Within r2SCAN+SOC, SrMgF4 (Cmcm) is found to have a valence spin splitting of 0.00 meV, a valence spin splitting coefficient α of 0.00 eV Å, a conduction spin splitting of 0.00 meV and a conduction spin splitting coefficient α of 0.00 eV Å.

Within r2SCAN+SOC, Bi3SeBr7 (P3m1) is found to have a valence spin splitting of 9 meV, a conduction spin splitting of 28 meV and a conduction spin splitting coefficient α of 0.45 eV Å.

C17H15BrO (C2) was studied in r2SCAN+SOC, where its valence spin splitting equals 4 meV, its valence spin splitting coefficient α equals 0.05 eV Å and its conduction spin splitting equals 1 meV.

RbMg4Sb2As (P4/mmm) was studied in r2SCAN+SOC, where its valence spin splitting equals 0.00 meV, its valence spin splitting coefficient α equals 0.00 eV Å, its conduction spin splitting equals 0.00 meV and its conduction spin splitting coefficient α equals 0.00 eV Å.

Within r2SCAN+SOC, CsPaUO6 (Imma) is found to have a valence spin splitting of 0.00 meV, a valence spin splitting coefficient α of 0.00 eV Å, a conduction spin splitting of 0.00 meV and a conduction spin splitting coefficient α of 0.00 eV Å.

NaTa(BO3)2 (R-3) was studied in r2SCAN+SOC, where its valence spin splitting equals 0.00 meV, its valence spin splitting coefficient α equals 0.00 eV Å, its conduction spin splitting equals 0.00 meV and its conduction spin splitting coefficient α equals 0.00 eV Å.

Within r2SCAN+SOC, NaC4N3 (P-1) is found to have a valence spin splitting of 0.00 meV, a valence spin splitting coefficient α of 0.00 eV Å, a conduction spin splitting of 0.00 meV and a conduction spin splitting coefficient α of 0.00 eV Å.

Within r2SCAN+SOC, Ni2In-type BaH2 is found to have a valence spin splitting of 0.00 meV, a valence spin splitting coefficient α of 0.00 eV Å, a conduction spin splitting of 0.00 meV and a conduction spin splitting coefficient α of 0.00 eV Å.

Sr3Sn2 (P43212) was studied in r2SCAN+SOC, where its valence spin splitting equals 28 meV and its conduction spin splitting equals 6 meV.

C15H9F3O2 (P21) was studied in r2SCAN+SOC, where its valence spin splitting equals 0.00 meV and its conduction spin splitting equals 0.00 meV.

Within r2SCAN+SOC, Ba2HfO4 (I4/mmm) is found to have a valence spin splitting of 0.00 meV, a valence spin splitting coefficient α of 0.00 eV Å, a conduction spin splitting of 0.00 meV and a conduction spin splitting coefficient α of 0.00 eV Å.

RbKPdSe2 (Imm2) was studied in r2SCAN+SOC, where its valence spin splitting equals 9 meV and its conduction spin splitting equals 3 meV.

Within r2SCAN+SOC, Ag2PbMgCl6 (R3) is found to have a valence spin splitting of 4 meV, a valence spin splitting coefficient α of 0.12 eV Å and a conduction spin splitting of 49 meV.

Within r2SCAN+SOC, LiGeTaO5 (C2/c) is found to have a valence spin splitting of 0.00 meV, a valence spin splitting coefficient α of 0.00 eV Å, a conduction spin splitting of 0.00 meV and a conduction spin splitting coefficient α of 0.00 eV Å.

C18H16N2O2 (P-1) was studied in r2SCAN+SOC, where its valence spin splitting equals 0.00 meV, its valence spin splitting coefficient α equals 0.00 eV Å, its conduction spin splitting equals 0.00 meV and its conduction spin splitting coefficient α equals 0.00 eV Å.

Tl5BiSe4 (C2/m) was studied in r2SCAN+SOC, where its valence spin splitting equals 0.00 meV, its valence spin splitting coefficient α equals 0.00 eV Å, its conduction spin splitting equals 0.00 meV and its conduction spin splitting coefficient α equals 0.00 eV Å.